First-principles data

According to DFT-r2SCAN, Hf3Al3N [Fd-3m] has an interband ε2 (0.5 eV) of 69, an interband ε2 (0.75 eV) of 46, an interband ε2 (1 eV) of 45, an interband ε2 (1.25 eV) of 31, an interband ε2 (1.5 eV) of 22 and an interband ε2 (2 eV) of 15.

At the r2SCAN+U+rVV10 shifted to the HSE06 gap level, Rb2CrI5 [Cm] shows a refractive index at 589 nm (at 24° from a) of 2.00, a refractive index at 589 nm (at 57° from c) of 2.21 and a refractive index at 589 nm (at 37° from b) of 2.24.

According to DFT-r2SCAN, Ti2NbNi2 [P4/mbm] has a mean Bader charge (Ti) of 1.28 e, a mean Bader charge (Nb) of 0.16 e and a mean Bader charge (Ni) of -1.35 e.

At the DFT-r2SCAN level, Mg2HfZr [P4mm] shows a states at Fermi level with spin-orbit coupling of 0.51 per eV per atom and a cohesive energy with spin-orbit coupling of 3.77 eV/atom.

At the DFT-r2SCAN level, La2RuC4 [Ibam] shows a mean Bader basin volume (La) of 20.7 Å³, a mean Bader basin volume (Ru) of 18.6 Å³ and a mean Bader basin volume (C) of 12.7 Å³.

According to DFT-r2SCAN, Ba2SrCaO4 [P2/m] has a gap slope with pressure of -32.5 meV/GPa, a computed gap slope with log volume of 2.80 eV, a computed least direct gap slope with log volume of 2.80 eV and a hydrostatic bulk modulus of 86.0 GPa.

According to DFT-r2SCAN, Ba2Ag7Zn2 [C2/m] has a unscreened plasma energy of free electrons of 4.01 eV, a least unscreened plasma energy over polarisations of 2.16 eV, a lowest plasmon of 7.42 eV, a plasmonic quality −ε1/ε2 at 633 nm of 1.4, a sunlight absorbed by an opaque piece of 28 % and a daylight through a 10 nm film of 46 %.

According to r2SCAN+rVV10, CuBi [Pmma] has a permittivity at 633 nm (ε1) of -1.6 and a permittivity at 633 nm (ε2) of 19.

At the DFT-r2SCAN level, Ti3TaCo4 [R-3m] shows a mean Bader basin volume (Ti) of 9.9 Å³, a mean Bader basin volume (Ta) of 15.2 Å³ and a mean Bader basin volume (Co) of 16.1 Å³.

At the DFT-r2SCAN level, CaZrO3 [Cmcm] shows a nearest neighbours (Zr–O) of 2.08 Å and a nearest neighbours (Ca–O) of 2.31 Å.

At the DFT-r2SCAN level, Pt3AlSi5 [C2/c] shows a states at the Fermi level per eV per atom of its element (Pt 5d) of 0.060, a states at the Fermi level per eV per atom of its element (Al 3p) of 0.10 and a states at the Fermi level per eV per atom of its element (Si 3p) of 0.13.

According to DFT-r2SCAN, Cu2In [Fd-3m] has an elastic constant (C11) of 184 GPa, an elastic constant (C12) of 87.7 GPa and an elastic constant (C44) of 61.5 GPa.

According to r2SCAN+rVV10, Ni2InTe3 [P-3m1] has a nearest neighbours (Ni–Te) of 2.51 Å and a nearest neighbours (Ni–In) of 2.71 Å.

According to DFT-r2SCAN, Hf4Ag3Au [P4mm] has a mean interband ε2 from 800 to 2500 nm of 14.

According to r2SCAN+rVV10 shifted to the HSE06 gap, Tl2CeAg2Se4 [C2/m] has a refractive index at long wavelengths of 2.99, an electronic permittivity of 8.96, a refractive index at 589 nm of 3.79, a birefringence at long wavelengths of 0.155, a birefringence at 589 nm of 0.468 and an onset of direct absorption at 1 per μm of 1.65 eV.

According to r2SCAN+rVV10, Y7Bi4 [C2/m] has a magnetisation of 0.16 T and a spin polarisation at Fermi level of 23 %.

According to DFT-r2SCAN, ZrSnSb [P4/nmm] has a formation energy of -0.55 eV per atom.

According to r2SCAN+rVV10 shifted to the HSE06 gap, Rb2NpS4 [I4/mmm] has a refractive index at long wavelengths of 2.73, an electronic permittivity of 7.44, a refractive index at 589 nm of 2.08, a birefringence at long wavelengths of 0.291, a birefringence at 589 nm of 0.873 and an onset of direct absorption at 1 per μm of 1.24 eV.

According to r2SCAN+rVV10 shifted to the HSE06 gap, C3H9Cl3GaOP [Cc] has a refractive index at long wavelengths of 1.61, an electronic permittivity of 2.58, a refractive index at 589 nm of 1.62, a birefringence at long wavelengths of 0.031, a birefringence at 589 nm of 0.033 and a Abbe number of 54.

At the DFT-r2SCAN level, Cs2LaGdO4 [P-3m1] shows a computed least direct gap of 3.30 eV.

At the r2SCAN+rVV10 level, Ba2ScHfS6 [Fm-3m] shows a plasma frequency of 2.25 eV, a rms Fermi velocity of 3.45 ×10⁵ m/s and a resistivity times mean free path of 33.9 ×10⁻¹⁶ Ω m².

According to DFT-r2SCAN, SrAu6Ga4 [P-6m2] has a bulk modulus of 102 GPa.

According to r2SCAN+rVV10, C9H7BrN2O4 [P21] has an elastic constant (C11) of 18.3 GPa, an elastic constant (C12) of 7.8 GPa, an elastic constant (C13) of 10.2 GPa, an elastic constant (C22) of 17.5 GPa, an elastic constant (C23) of 12.3 GPa and an elastic constant (C33) of 24.4 GPa.

According to DFT-r2SCAN, Ca3Mg2In3 [Immm] has a nearest neighbours (Mg–In) of 3.01 Å, a nearest neighbours (Ca–Mg) of 3.27 Å, a nearest neighbours (Ca–In) of 3.31 Å and a nearest neighbours (Ca–Ca) of 3.39 Å.